{"compound": "ZrTeSe", "system": "sheet", "method": "RPBE", "remark": "doubtful: it includes the strain energy of another functional's geometry", "mixing energy relative to isostructural ZrTe2 and ZrSe2 sheets [meV per atom]": 9.092}